Computed values

| Compound | Symmetry | Case | Method | Remark | Surface energy [J/m²] |
|---|---|---|---|---|---|
| Rh2Cu5 | C2/c | (100) slab, 11.4 Å film | GGA-PBEsol | - | 2.02 |
| Mg3VRh4 | P4/mmm | (110) slab, 8.6 Å film | GGA-PBEsol | - | 1.86 |
| Sc6BiO12 | R-3 | (10-11) slab, 11.9 Å film | GGA-PBEsol | - | 1.31 |
| Ca2H3Br | P-3m1 | (10-10) slab, 10.0 Å film | MACE-MPA-0 (machine-learned potential) | - | 0.88 |
| NaPoSe2 | I41/amd | (101) surface, 16.0 Å film | r2SCAN meta-GGA | - | 0.22 |
| ZrV2B2 | I4/mmm | (100) surface, 10.2 Å film | mBEEF | doubtful: it includes the strain energy of another functional's geometry | 3.06 |
| PuPt2Si2 | P4/nmm | (100) slab, 6.3 Å film | r2SCAN meta-GGA | not the ground state; doubtful: it includes the strain energy of another functional's geometry | 1.46 |
| Tl4InI5 | Immm | (010) slab, 3.4 Å film | HSE06 hybrid DFT | - | 0.10 |